Cs2Na2Mg4As3P (I4mm) by r²SCAN -> lattice constant a 6.301 angstrom, length of lattice vector c 17.34 angstrom, volumetric mass density 3.207 g/cm³, mean nearest-neighbour distance 2.924 angstrom, smallest first-neighbour distance of sodium 3.213 angstrom, longest Na bond length in the first coordination shell 3.258 angstrom
CsKNa2Te2 (P-3m1) by PBEsol -> lattice constant a 5.344 angstrom, length of lattice vector c 8.819 angstrom, volumetric mass density 3.603 g/cm³, mean nearest-neighbour distance 3.310 angstrom